Formula & Functional & Remark & Single-path hopping rate in the most favorable direction at 25 °C [s⁻¹] & Single-path hopping rate in the most favorable direction at 100 °C [s⁻¹] & Single-path hopping rate in the most favorable direction at 250 °C [s⁻¹] & Single-path hopping rate in the most favorable direction at 400 °C [s⁻¹] \\
\hline
isolated Co adatom on Cu(100) covered with 0.25 ML of I & transition-state theory on r2SCAN+rVV10 & not checked against measurements; the added element's arrangement is assumed & 650 & 59000 & 1e+07 & 1.7e+08 \\